First-principles data

Within ωB97M-V/C-PCM//B3LYP-D4, Si–Si bond scission by OH⁻ in water for the silicon model cluster SiF3–Si(SiH3)3 (extra explicit waters: 3, etchant: 1 M, mechanism: associative) (remark: this method missed its lab check; the change with temperature is unreliable) is found to have a log10 of the Eyring rate per bond in s⁻¹ (80 °C, 1 mol/L of etchant) of 4.6.
An H atom (of a hydroxyl; nearest O at 0.972 and 2.46 Å; its O has In at 2.18 Å (which has 5 O), In at 2.20 Å (6 O), In at 2.25 Å (5 O)) at interstitial H (charge +1; as a hydroxyl; nearest metals In at 2.6 Å, In at 2.6 Å, In at 2.7 Å, In at 3.1 Å and In at 3.3 Å) in amorphous In2O3 was studied in HSE06 on r2SCAN geometries (remark: such values missed their lab check, which had only other elements; a learned potential made the glass), where its quadrupole coupling C_Q of ²H equals 0.284 MHz and its field-gradient asymmetry η equals 0.05.
the gas-phase reaction BMe2(acac) → BMe2 + acac (acac: acetylacetonato) was studied in CCSD(T)//PBE0-D3(BJ) (remark: not checked against measurements), where its bond dissociation enthalpy at 298 K equals 548.7 kJ/mol.
a parallel bilayer of PtSe2 with its upper layer shifted 1/6 of the cell's long diagonal from AbC CaB stacking (sites lettered from the bottom, anions in capitals, AbC AbC is at 1/3) was studied in r2SCAN+rVV10 (remark: not checked against measurements), where its energy relative to AbC AbC stacking equals 71.21 meV per unit cell and its interlayer spacing between the facing atomic planes equals 3.485 Å.
Within LAK + defect scattering theory, P on Si's site in CoSi2 [Fm-3m] (remark: not checked against measurements) is found to have a residual resistivity in the dilute limit of 0.668 μΩ cm per at.%.
Within r2SCAN+rVV10//rev-vdW-DF2, the cyclo[CH(SiI)CHCHCHCH] ring on the Ru/Si termination of CsCl-type RuSi(110) (remark: the same calculation in rev-vdW-DF2 missed its lab check) is found to have a formation energy (against HI(g), SiH4(g), CH4(g) and H2(g)) of 3.70 eV.
An interstitial tungsten atom in cubic AsB was studied in r2SCAN, where its Bader charge of the W atom (defect charge +2) equals 0.79 e, its Bader charge of the W atom (defect charge +1) equals 0.71 e and its Bader charge of the W atom (defect charge 0) equals 0.62 e.
Within transition-state theory on rev-vdW-DF2//r2SCAN+rVV10, the reaction Mo(CO)6 → MoC6O6(NH2)* (in which the surface's Si-N bond parts, with what it took from the surface in brackets) at a full inhibitor layer of 2,2,6,6-tetramethyl-3,5-heptanedione (enol) (bound by Hthd + NH2* → C11H19O2* + NH3; 1.7 per nm²), less one molecule per cell, on amorphous Si3N4 with 4.3 NH2 and 4.3 NH per nm² (1.16 nm² cell, gas at 10 Pa) (remark: not checked against measurements; its edge-sharing tetrahedra may be unusually reactive; one patch of a glass that a learned potential made; the product can fall back, so it assumes a further step that takes 1 s; the reference layer relaxed to a lower form; the slab has a lower form; with estimated vibrations) is found to have a log10 of the net rate per site in s⁻¹, ignoring competing reactions (150 °C) of -12.7, a log10 of the net rate per site in s⁻¹, ignoring competing reactions (250 °C) of -10.6 and a log10 of the net rate per site in s⁻¹, ignoring competing reactions (350 °C) of -10.7.